DFT results

Q: What does MACE-MPA-0+D3(BJ) (machine-learned potential) give for hexagonal cadmium telluride (+1.6% biaxial strain in the (10-10) plane, other dimensions held)?
A: The ΔE vs. the undeformed cell is 4.570 meV/atom and the avg. in-plane stress (+ = tension) is 1.254 GPa.

Task: estimate the MACE-MPA-0 (machine-learned potential) result for In3AuAl3Ge2 (P-62m) (+1.2% biaxial strain in the (10-10) plane).
Answer: ΔE vs. the undeformed cell 0.906 meV/atom and avg. in-plane stress (+ = tension) 0.581 GPa

Task: estimate the DFT-PBEsol result for calcium nitride chloride (#166) (+3% shear strain between [1-100] and [11-20]).
Answer: ΔE vs. the undeformed cell 2.520 meV/atom and tangential stress 1.449 GPa

Q: What does DFT-r2SCAN give for Ag2 Cd1 S2 Se1 Sn1 Te1 (#8) (+2.4% uniaxial strain along [010], other dimensions held)?
A: The ΔE vs. the undeformed cell is 3.194 meV/atom and the uniaxial stress (tension positive) is 1.634 GPa.

Task: estimate the PET-OMat-S+D3(BJ) (machine-learned potential) result for Au1 Cd1 K1 S2 (#13) (-0.5% uniaxial strain along [100]).
Answer: ΔE vs. the undeformed cell 0.045 meV/atom and uniaxial stress (tension positive) -0.115 GPa

Task: estimate the DFT-r2SCAN result for A15 trichromium silicide (+2% biaxial strain in the (001) plane) (remark: doubtful).
Answer: ΔE vs. the undeformed cell 15.47 meV/atom

Q: What does SevenNet-0 (machine-learned potential) give for Cd1 O10 V4 (#38) (+1.5% uniaxial strain along [001], other dimensions held)?
A: The ΔE vs. the undeformed cell is 0.523 meV/atom and the uniaxial stress (tension positive) is 0.711 GPa.

Task: estimate the PET-OMat-S (machine-learned potential) result for Ga1 Pd5 Zr1 (#123) (+1% uniaxial strain along [001]).
Answer: ΔE vs. the undeformed cell 0.617 meV/atom and uniaxial stress (tension positive) 1.199 GPa

Task: estimate the PET-MAD-S 1.6 (machine-learned potential) result for Al4 In1 N7 Sc2 (#160) (+2% biaxial strain in the (0001) plane, other dimensions held).
Answer: ΔE vs. the undeformed cell 12.12 meV/atom and avg. in-plane stress (+ = tension) 7.663 GPa

Q: What does rev-vdW-DF2 give for ZrHfSe2Te2 (P2/m) (+1.5% uniaxial strain along [100])?
A: The ΔE vs. the undeformed cell is 0.653 meV/atom and the uniaxial stress (tension positive) is 0.471 GPa.

Task: estimate the DFT-PBEsol result for As2 Mg2 Zn1 (#72) (+1.5% uniaxial strain along [001]).
Answer: ΔE vs. the undeformed cell 0.638 meV/atom and uniaxial stress (tension positive) 0.713 GPa

Q: What does CHGNet 0.3.0 (machine-learned potential) give for triuranium octoxide (#65) (+2.25% biaxial strain in the (010) plane)?
A: The ΔE vs. the undeformed cell is 12.98 meV/atom and the avg. in-plane stress (+ = tension) is 6.333 GPa.

Q: What does PBEsol+D3 give for In1 O3 Sn1 (#162) (-1.6% biaxial strain in the (0001) plane)?
A: The ΔE vs. the undeformed cell is 4.383 meV/atom and the avg. in-plane stress (+ = tension) is -2.539 GPa.

Task: estimate the EAM (force field) result for Fe3Pt2Pd3 (P-4m2) (+4.5% biaxial strain in the (001) plane, other dimensions held).
Answer: ΔE vs. the undeformed cell 67.30 meV/atom and avg. in-plane stress (+ = tension) 15.94 GPa

Q: What does PET-OMAD-S (machine-learned potential) give for As1 B4 Ga1 Sb4 (#8) (-2.4% biaxial strain in the (001) plane)?
A: The ΔE vs. the undeformed cell is 12.60 meV/atom and the avg. in-plane stress (+ = tension) is -4.620 GPa.

Q: What does MACE-MPA-0 (machine-learned potential) give for CuTlTe2 (I-42d) (+1.12% shear strain between [100] and [001])?
A: The ΔE vs. the undeformed cell is 0.197 meV/atom and the tangential stress is 0.174 GPa.